Simulation summary

According to HSE06, AuCs5S2Se (P4/mmm, tetragonal) has a directionally averaged hole effective mass (harmonic mean) of 1.290 m_e.

At the PBEsol level, ZnBeMgSe3 (P3m1, trigonal) shows a directionally averaged hole effective mass (harmonic mean) of 0.334 m_e, an isotropic shear modulus μ (Hill approximation) of 24.04 GPa, a Hill-averaged Young's modulus of 63.71 GPa, a C11 of 96.30 GPa and a C12 of 40.25 GPa.